{"compound": "MoBr4(a) → MoBr3(a) + Br(a) on the Mo(110) surface with a preadsorbed zinc density of 14.3 atoms/nm²", "system": "1.12 nm² of surface per periodic cell", "method": "rev-vdW-DF2", "remark": "this method missed its lab check on clean surfaces' barriers; the clean surface's value is doubtful", "ΔEa,app (covered − clean), with gas-phase reference states [eV]": 4.50}
{"compound": "the reaction CH3CH(CH3)OH* → CH3C(CH3)OH* + H* on Ru(0001) precovered with 2.5 acac per nm²", "system": "1.59 nm² cell, acac: acetylacetonate", "method": "RPBE//rev-vdW-DF2", "remark": "the barrier may be too high, as the path starts above the reactants' lowest state; the clean surface's cell may differ in width", "ΔEa,app (covered − clean), with gas-phase reference states [eV]": 0.30}
{"compound": "reaction H2O* + O* → 2 OH* on Si-terminated Mo3Si(110) precovered with 11.8 O per nm²", "system": "1.35 nm² of surface per periodic cell", "method": "rev-vdW-DF2", "remark": "this method missed its lab check on clean surfaces' barriers; the layer has a lower arrangement that the search missed; the surface itself rearranges; the layer rearranges into a higher form than its reference, and a lower one may exist; the top lies below the separated reactants or products", "ΔEa,app (covered − clean), with gas-phase reference states [eV]": -0.19}
{"compound": "reaction Ir(C2H4)2(acac)* → Ir(C2H4)2* + acac* on Ir(211) precovered with 6.6 CH3 per nm²", "system": "1.82 nm² cell, acac: acetylacetonate", "method": "rev-vdW-DF2", "remark": "this method missed its lab check on clean surfaces' barriers; the barrier may be far too high, as the path may not begin at the reactant's lowest pose; DFT didn't follow the whole path; it binds differently on the clean surface", "ΔEa,app (covered − clean), with gas-phase reference states [eV]": 3.23}